Calculations on Bi4Ge3O12 [I4/mmm] with SCAN yield a median of the optical transition energies of 6.695 eV.

Calculations on Ca2OsBiO6 [R-3] (under biaxial strain of -3% in the (0001) plane) with HSE12 (remark: doubtful: the result may have an error that comes from the set-up or the analysis) yield a median of the optical transition energies of 7.538 eV.

Calculations on RhBiSe [P213] (at a pressure of 1.5 GPa) with r²SCAN yield a median of the optical transition energies of 2.084 eV.

Calculations on Ag2HfTeO6 [R3] with PBEsol yield a median of the optical transition energies of 6.162 eV.